Simulation summary

Q: What does DFT (r2SCAN) give for LiGa4As3Te2 (I-4m2, #119)?
A: The ε_elec from r2SCAN is 9.22.

Task: estimate the DFT (r2SCAN) result for BeAlSnP3 (beryllium aluminum tin phosphide) (Imm2, #44).
Answer: ε_elec from r2SCAN 9.42

Q: What does DFT (r2SCAN) give for Hf(CN2)2 (Pbcn, #60)?
A: The ε_elec from r2SCAN is 4.10.

Task: estimate the DFT (r2SCAN) result for Ga19P7Se13 (Cm, #8).
Answer: ε_elec from r2SCAN 7.78

Q: What does DFT (r2SCAN) give for IrSiSe3 (P-31m, #162)?
A: The ε_elec from r2SCAN is 9.71.

Task: estimate the DFT (r2SCAN) result for Al2GeSe4 (C2, #5).
Answer: ε_elec from r2SCAN 7.56

Task: estimate the DFT (r2SCAN) result for ZnGa2GeP4 (I-42m).
Answer: ε_elec from r2SCAN 9.92

In experiments on AgBr (Fm-3m), the electronic permittivity is 4.6 (table mostly at 300 K).
Q: What does DFT (r2SCAN) give for AgBr (silver bromide) (P4/nmm, #129)?
A: The ε_elec from r2SCAN is 5.05.